DFT results

GeSe2 in the amorphous state, reaction Se-Se + CH3OH → Se-OCH3 + H-Se of one molecule with one Se-Se bond, at one 2.35 Å bond picked as typical, with the attacked Se bonded to 1 Se and 1 Ge, and the leaving Se to 1 Se and 1 Ge at an angle of 97° to the bond, before the molecule comes
functional: r2SCAN+rVV10
remark: a learned potential made the glass
Bader charge on the attacked Se atom: -0.24 e
q_Bader(leaving Se): -0.24 e